{"formula": "monoclinic β-Ga2O3 (C2/m) with 4.17% of the Ga atoms replaced by V (1.6×10²¹ cm⁻³)", "case": "dopants: neutral and periodic, site neighbors: 6 O, lattice: undoped r2SCAN, site symmetry: m, SOC: off", "xc": "HSE06 on r2SCAN geometries", "remark": "not checked against measurements", "mean energy of the lowest V d resonance in the majority spin channel of the conduction band relative to the VBM [eV]": 5.19, "onset of the lowest majority-spin V d-derived states in the conduction band above the VBM [eV]": 5.13, "top of the lowest V d level for majority spin inside the conduction band, VBM-referenced [eV]": 5.20, "fractional occupation of the lowest-energy majority-spin V d level in the CB [%]": 0.0, "share on V of the lowest majority-spin V d level in the conduction band [%]": 77}